formula & system & method & remark & result \\
\hline
elementary step *O$_{3}$ → *O$_{2}$ + *O on Ir(111) in the presence of 1.2 adsorbed MeCp per nm² & in-plane cell area 1.61 nm² & harmonic transition-state theory on RPBE//rev-vdW-DF2 & no saddle, as the path falls straight to the products & lg(k$_{rev}$/s⁻¹) at 300 °C, site-normalised, unit coverages -4.5; log₁₀ of the reaction probability per gas-surface collision at 300 °C, without blocking by the layer 0.0 \\
SiCl$_{3}$N(C(CH$_{3}$)(NCH$_{3}$))(CH$_{3}$)* → SiCl$_{2}$N(C(CH$_{3}$)(NCH$_{3}$))(CH$_{3}$)* + Cl* on the Si-terminated CoSi$_{2}$(111) surface & - & harmonic transition-state theory on RPBE//rev-vdW-DF2 & the saddle is mainly another motion than the bond's breaking & lg(k$_{rev}$/s⁻¹) at 300 °C, site-normalised, unit coverages -7.9; log10 γ at 300 °C, γ = reaction probability per gas-surface collision -25.7 \\
elementary step Ti(C$_{2}$H$_{5}$)F$_{3}$* → TiF$_{3}$* + C$_{2}$H$_{5}$* on Al-terminated γ-phase TiAl(110) & - & harmonic transition-state theory on r2SCAN+rVV10//rev-vdW-DF2 & the same calculation in rev-vdW-DF2 missed its lab check on barriers; the energy of spin polarization is rev-vdW-DF2's; the slab's lower magnetic state isn't used & lg(k$_{rev}$/s⁻¹) at 300 °C, site-normalised, unit coverages 10.2 \\
fragmentation of adsorbed CH$_{3}$NC(CH$_{3}$)NCH into CH$_{3}$NC(CH$_{3}$)N and CH adspecies on Al-terminated RuAl(100) & - & harmonic transition-state theory on optB88-vdW//rev-vdW-DF2 & the same calculation in rev-vdW-DF2 missed its lab check on barriers; the program warned about an electronic state & lg(k$_{rev}$/s⁻¹) at 300 °C, site-normalised, unit coverages 1.4 \\
TiSi$_{2}$(131) surface step SiH$_{2}$I$_{2}$(ad) → SiH$_{2}$I(ad) + I(ad) (Strukturbericht C54, Si/Ti-terminated, cell edges a < b < c) & - & harmonic transition-state theory on rev-vdW-DF2 & this method missed its lab check on barriers; it probably has a faster way to split & lg(k$_{rev}$/s⁻¹) at 300 °C, site-normalised, unit coverages 1.9; log10 γ at 300 °C, γ = reaction probability per gas-surface collision 0.0 \\
transformation of surface-bound Ta(NH$_{2}$)Cl$_{4}$ into surface-bound Ta(HCl)(NH)Cl$_{3}$ on the nitrogen-terminated (10$\bar{1}$1) face of epsilon-TaN & - & harmonic transition-state theory on rev-vdW-DF2 & this method missed its lab check on barriers; the barrier may be far too high, as the path may not begin at the reactant's lowest pose & log10 of the reverse rate coefficient in s⁻¹ at 300 °C 9.4 \\
SiH$_{3}$Br_ads → SiH$_{2}$Br_ads + H_ads on silicon-terminated NbSi$_{2}$(10$\bar{1}$2) & - & harmonic transition-state theory on r2SCAN+rVV10//rev-vdW-DF2 & the same calculation in rev-vdW-DF2 missed its lab check on barriers; it probably has a faster way to split & lg(k$_{rev}$/s⁻¹) at 300 °C, site-normalised, unit coverages 7.4; log10 γ at 300 °C, γ = reaction probability per gas-surface collision 0.0 \\
PF_ads → F_ads + P_ads on IrAl(110), Al/Ir-terminated & - & harmonic transition-state theory on RPBE//rev-vdW-DF2 & the saddle has no imaginary mode on a rigid slab; the saddle is mainly another motion than the bond's breaking & lg(k$_{rev}$/s⁻¹) at 300 °C, site-normalised, unit coverages 9.5 \\
reaction CoH(tmeda)Cl* → Co(tmeda)Cl* + H* on Al/Co-terminated CoAl(110) & tmeda: tetramethylethylenediamine & harmonic transition-state theory on r2SCAN+rVV10//rev-vdW-DF2 & the same calculation in rev-vdW-DF2 missed its lab check on barriers; the energy of spin polarization is rev-vdW-DF2's; may be too high, as its change with spin is borrowed; the slab's lower magnetic state isn't used & lg(k$_{rev}$/s⁻¹) at 300 °C, site-normalised, unit coverages 10.3 \\
the reaction Mo(NH2)(CO)2* → Mo(NH)(CO)2* + H* on Mo/N-terminated β-Mo2N(001) & - & harmonic transition-state theory on r2SCAN+rVV10//rev-vdW-DF2 & the same calculation in rev-vdW-DF2 missed its lab check on barriers & lg(k$_{rev}$/s⁻¹) at 300 °C, site-normalised, unit coverages -0.2 \\
surface step MoF$_{6}$* + B* → MoF$_{5}$* + BF* on the (110) face of molybdenum & - & harmonic transition-state theory on rev-vdW-DF2 & this method missed its lab check on barriers; further bonds break past the saddle & lg(k$_{rev}$/s⁻¹) at 300 °C, site-normalised, unit coverages -13.6 \\
SiH$_{2}$Br$_{2}$* → SiH$_{2}$Br* + Br* on the Si-terminated (10$\bar{1}$1) surface of hexagonal MoSi$_{2}$ & - & harmonic transition-state theory on rev-vdW-DF2 & this method missed its lab check on barriers; the surface itself rearranges; the saddle is mainly another motion than the bond's breaking; further bonds break past the saddle & lg(k$_{rev}$/s⁻¹) at 300 °C, site-normalised, unit coverages 1.6 \\
surface dissociation step SiFI3* + * → SiI3* + F* on Ni/Si-terminated NiSi(111) & - & harmonic transition-state theory on RPBE//rev-vdW-DF2 & the path may rise further; only an estimate, as no saddle converged; further bonds break past the saddle & lg(k$_{rev}$/s⁻¹) at 300 °C, site-normalised, unit coverages -4.3; log10 γ at 300 °C, γ = reaction probability per gas-surface collision -12.7 \\
Ru(CH$_{2}$C(CH)CH$_{2}$)(CO)$_{3}$(ads) → Ru(CO)$_{3}$(ads) + CH$_{2}$C(CH)CH$_{2}$(ads) on Ru(10$\bar{1}$1) & - & harmonic transition-state theory on RPBE//rev-vdW-DF2 & a ligand is bound by another atom than usual; only an estimate, as no saddle converged & lg(k$_{rev}$/s⁻¹) at 300 °C, site-normalised, unit coverages 9.6 \\
loss of one Cl atom from adsorbed SiClF$_{3}$ to the Co/Si-terminated CoSi(100) surface, leaving SiF$_{3}$* and Cl* & - & harmonic transition-state theory on RPBE//rev-vdW-DF2 & DFT didn't follow the whole path & lg(k$_{rev}$/s⁻¹) at 300 °C, site-normalised, unit coverages -0.7; log10 γ at 300 °C, γ = reaction probability per gas-surface collision -10.9 \\
SiICH$_{2}$CHCH$_{2}$* → CH$_{2}$CHCH$_{2}$* + SiI* on Ni-terminated δ-Ni$_{2}$Si(100) (lattice parameters b < a < c) & - & harmonic transition-state theory on r2SCAN+rVV10//rev-vdW-DF2 & the same calculation in rev-vdW-DF2 missed its lab check on barriers; a bond is so stretched that an adsorbate may be little more than its pieces; the saddle has no imaginary mode on a rigid slab; an earlier saddle may be higher & lg(k$_{rev}$/s⁻¹) at 300 °C, site-normalised, unit coverages 5.7 \\